Calculated properties

formula; symmetry; case; method; result; measured
C15b MgCu4Sn; -; neutral vacant Cu site, 24-atom cell; r2SCAN meta-GGA; density of states within about 0.4 eV of the Fermi level 0.276 states/eV per atom; -
NiAs-type chromium monotelluride; P63/mmc, #194; -; r2SCAN meta-GGA; "density of states within about 0.4 eV of the Fermi level 0.406 states/eV per atom; spin polarisation near the Fermi level 97.17 %; largest spin moment on one atom 3.856 μB"; ordered moment = 2.45 μB (NiAs type, for Cr)
trigonal FePtNi; P3m1, #156; Ga replacing Pt, 25% Ga; DFT-LDA; "density of states within about 0.4 eV of the Fermi level 0.991 states/eV per atom; spin polarisation near the Fermi level -39.79 %; net spin moment of the cell 13.66 μB; largest spin moment on one atom 2.634 μB"; -
monoclinic HfSnS4; C2/m, #12; -; PBE+D3(BJ); density of states within about 0.4 eV of the Fermi level 0.100 states/eV per atom; -